Calculated properties

DFT-HSE06 predicts that SnTe (Pnma) (at 2 GPa) (remark: doubtful) has a computed energy gap of 0.2 eV. In experiments on SnTe (rock salt) at ambient pressure, the band gap is 0.18 eV (300 K, direct).
CHGNet 0.3.0 (machine-learned potential) predicts that ordered PbSe0.5Te0.5 (R-3m) (+1.5% biaxial strain in the (0001) plane) has a lowest ω_opt(Γ) (< 0 if imaginary) of 11.62 1/cm.
HSE12s predicts that ordered Sn0.25Si0.75 (R-3m) (+3% biaxial strain in the (0001) plane) has a computed energy gap of 0.5 eV.
r2SCAN+rVV10 predicts that 1T-PdSe2 has a density of states within about 0.4 eV of the Fermi energy of 0.373 states/eV per atom.
HISS gives ordered Ti1.5Zr1.5Au (R32) (on the lattice of Ti3Nb3Au2) a density of states within about 0.2 eV of the Fermi energy of 0.511 states/eV per atom.
DFT-HSE06 gives ordered Hf0.5Zr0.5N (P6_3/mmc) a density of states within about 0.2 eV of the Fermi energy of 0.069 states/eV per atom.
DFT-HSE06 gives Zr2CN (P3m1) a density of states within about 0.4 eV of the Fermi energy of 0.201 states/eV per atom.
PET-OMAD-S (machine-learned potential) gives LaAl2Si2 (P-3m1) a bulk modulus B of 75 GPa.